| Crystal | Space group | System | Functional | Result |
|---|---|---|---|---|
| Zn2SbFe3O8 | R-3m | - | rev-vdW-DF2 | density of states within about 0.4 eV of the Fermi level 0.496 states/eV per atom; spin polarisation near the Fermi level -81.79 %; largest spin moment on one atom 3.734 μB |
| trigonal V5S4Se6 | P3m1 | -3.6% uniaxial deformation along [1-100], cell otherwise fixed | DFT-LDA | density of states within about 0.4 eV of the Fermi level 0.637 states/eV per atom |
| orthorhombic TiZr2Ru4Ge2Si2 | Immm | - | BLYP | density of states within about 0.4 eV of the Fermi level 0.689 states/eV per atom |
| Zr2NiSi3 | P63/mmc | - | DFT-LDA | density of states within about 0.4 eV of the Fermi level 0.416 states/eV per atom |